hybrid DFT (HSE06) run on Cl6CuRb2V (P-3m1, no. 164) finished: magnitude of the largest V magnetic moment within atomic spheres = 1.77 Bohr magnetons
hybrid DFT (HSE06) run on CrGeNbO6 (P42nm) finished: magnitude of the largest Cr magnetic moment within atomic spheres = 2.44 Bohr magnetons
DFT (r2SCAN) run on InNiSr (Pnma, no. 62) finished: ε_1 at 633 nm = -2.3, ε″(633 nm) = 14
r2SCAN+U run on Na3Ni2PtO6 (C2/m) finished: DOS(E_F) = 0.55 per eV per atom
DFT (r2SCAN) run on PuRh2Si2 (I4/mmm) finished: ⟨q_Bader⟩(Pu) = 1.46 e, ⟨q_Bader⟩(Rh) = -0.96 e, ⟨q_Bader⟩(Si) = 0.23 e
r2SCAN+U run on CuMnO3 (P-1, no. 2) finished: theoretical dE_g^dir/d ln V = 2.03 eV, volume dependence of the magnetic moment, ∂ln m/∂ln V = 0.42, hydrostatic bulk modulus = 166 GPa
r2SCAN+U+rVV10 run on VO(SO4)·3H2O (P21/c) finished: density-of-states mass of conduction electrons = 14 mₑ, effective density of states at the conduction band edge at 300 K = 1.3e+21 cm⁻³, splitting between the lowest CB and the next like-spin CB = 0.00 eV, opposite-spin CB edge relative to the overall CB minimum = 0.73 eV, hole eff. mass = 36 mₑ, hole DOS effective mass = 13 mₑ
DFT (r2SCAN) run on Ni9Sc2Ti (P4/mmm, no. 123) finished: Sc 3d partial density of states at the Fermi level per eV per Sc atom = 0.12, Ti 3d partial density of states at the Fermi level per eV per Ti atom = 0.19, Ni 3d partial density of states at the Fermi level per eV per Ni atom = 0.79
DFT (r2SCAN) run on BaIn2Sn2 (I4/mmm) finished: worst-axis ρ_0λ = 22.0 ×10⁻¹⁶ Ω m²
DFT (r2SCAN) run on Ag4Au4Bi (I4/mmm, no. 139) finished: worst-axis ρ_0λ = 14.3 ×10⁻¹⁶ Ω m²
r2SCAN+rVV10 run on Fr4Pb3Cl10 (I4/mmm) finished: theoretical bandgap energy = 2.61 eV
r2SCAN+rVV10 run on K3LaS6Sm2 (C2/m, no. 12) finished: electron effective mass m* = 0.60 mₑ
r2SCAN+U run on szmikite (MnSO4·H2O) finished: stiffness matrix element C46 = 4.1 GPa
r2SCAN+U+rVV10 run on Br9CaMn2Rb3 (P-3m1, no. 164) finished: net magnetic moment μ = 0.00 μ_B/atom
DFT (r2SCAN) run on Ba4GaPt3 (Pmm2, no. 25) finished: reflection dip wavelength λ_dip = 440 nm, dip reflectivity R_dip = 41 %
DFT (r2SCAN) run on BiN4U3 (P4/mmm, no. 123) finished: total spin magnetic moment with spin-orbit coupling = 0.91 μB per formula unit
DFT (r2SCAN) run on ScMgPdIn (F-43m) finished: ε_1 at 633 nm = -2.9, ε″(633 nm) = 22
r2SCAN+SOC run on PtS4Sn (C2/m, no. 12) finished: spin-splitting energy ΔE (VB) = 0.00 meV, valence-band spin-splitting coefficient α = 0.00 eV Å, SOC-induced conduction-band spin splitting = 0.00 meV, coefficient α of the linear-in-k spin splitting in the conduction band = 0.00 eV Å
DFT (r2SCAN) run on Ag9In2Sr3 (Immm, no. 71) finished: Sr 4d partial density of states at the Fermi level per eV per Sr atom = 0.52, Ag 4d partial density of states at the Fermi level per eV per Ag atom = 0.040, In 5s partial density of states at the Fermi level per eV per In atom = 0.072, In 5p partial density of states at the Fermi level per eV per In atom = 0.98
r2SCAN+rVV10 run on C6H3OP (Pnma, no. 62) finished: principal EFG component V_zz at the P site = -2.75 ×10²¹ V/m², P-site field-gradient asymmetry parameter = 0.11, principal EFG component V_zz at the O site = 8.44 ×10²¹ V/m², O-site field-gradient asymmetry parameter = 0.03, absolute value of eQV_zz/h at the oxygen nucleus = 5.22 MHz, highest O NQR frequency = 1.57 MHz
r2SCAN+rVV10 shifted to the HSE06 gap run on C3H7NO7Zn (P212121, no. 19) finished: photon energy hν at the 1 per micron onset of direct absorption = 6.52 eV, theoretical energy difference ΔE (absorption onset minus band gap) = 0.21 eV, photon energy hν at the 10 per micron onset of direct absorption = 7.39 eV, direct absorption coefficient at 589 nm = 0.00 per μm, ideal solar cell efficiency η (thickness L = 0.5 μm, direct absorption) = 0.0 %
r2SCAN+rVV10 run on Cs3TaTe4 (I-43m, no. 217) finished: cell volume per atom = 46.8 Å³/atom
DFT (r2SCAN) run on Al5NiRhSr (Imm2, no. 44) finished: optical reflectivity R at 450 nm = 48 %, optical reflectivity R at 550 nm = 51 %, optical reflectivity R at 633 nm = 57 %, optical reflectivity R at 650 nm = 59 %
DFT (r2SCAN) run on AlIr2Mg (P4/mmm, no. 123) finished: iridium 5d occupation number per atom = 8.4, DOS-weighted average of E − E_F over occupied Ir 5d states = -2.52 eV, aluminum 3p occupation number per atom = 2.4, DOS-weighted average of E − E_F over occupied Al 3p states = -4.07 eV
r2SCAN+rVV10 shifted to the HSE06 gap run on Br6H2Si (C2/c, no. 15) finished: zero-frequency electronic refractive index = 1.76, high-frequency dielectric constant ε_∞ = 3.11, index of refraction n for 589 nm light = 1.80, long-wavelength Δn = 0.070, Δn at 589 nm = 0.075, Abbe no. = 36
DFT (r2SCAN) run on ZnMoN2 (P63/mmc) finished: dE_g/dP = 11.5 meV/GPa, theoretical band gap volume deformation potential = -3.16 eV, theoretical dE_g^dir/d ln V = -3.24 eV, hydrostatic bulk modulus = 275 GPa
DFT (r2SCAN) run on Ba4Cu3Au (Pmm2) finished: DOS(E_F) (with SOC) = 0.72 per eV per atom
r2SCAN+rVV10 run on In2Sn5Bi2 (C2/m) finished: DOS(E_F) = 0.46 per eV per atom
DFT (r2SCAN) run on BaCuIrNi (R3m, no. 160) finished: barium 5p occupation number per atom = 6.0, DOS-weighted average of E − E_F over occupied Ba 5p states = -13.60 eV, nickel 3d occupation number per atom = 8.9, DOS-weighted average of E − E_F over occupied Ni 3d states = -1.77 eV, iridium 5d occupation number per atom = 8.4, DOS-weighted average of E − E_F over occupied Ir 5d states = -2.42 eV
DFT (r2SCAN) run on Sc2NiPt3Ga2 (P3m1) finished: Sc 3d partial density of states at the Fermi level per eV per Sc atom = 0.73, Ni 3d partial density of states at the Fermi level per eV per Ni atom = 0.54, Pt 5d partial density of states at the Fermi level per eV per Pt atom = 0.22, Ga 4s partial density of states at the Fermi level per eV per Ga atom = 0.039, Ga 4p partial density of states at the Fermi level per eV per Ga atom = 0.75
r2SCAN+U shifted to the HSE06 gap run on GdNiO3Rb (Cmcm, no. 63) finished: real part of the refractive index for E ∥ a at 589 nm = 1.91, b-axis refractive index at 589 nm = 1.79, n_c(589 nm) = 1.95
DFT (r2SCAN) run on Au8La3Sn3 (Immm, no. 71) finished: DOS(E_F) = 0.41 per eV per atom